The band of the Si-O stretch of OH bonded to Si (mixed with the motion of the slab's own bonds; the higher in wavenumber of 2 such; 3 modes per cell) at the reacting site after the step O-MoCl4* + BEt3 → O-MoEtCl3* + BEt2Cl (earlier: MoCl5 binds at O-H and loses Cl as HCl) on α-cristobalite SiO<sub>2</sub>(101) with a single-silanol density of 4.9 nm⁻² (cell area 1.6 nm²) was studied in r2SCAN+rVV10 (remark: such values missed their lab check in r2SCAN+rVV10; the product may have lower forms), where its intensity-weighted harmonic frequency ΣI_iω_i/ΣI_i equals 965 cm⁻¹ and its ν̃_harm with H replaced by ²H equals 938 cm⁻¹.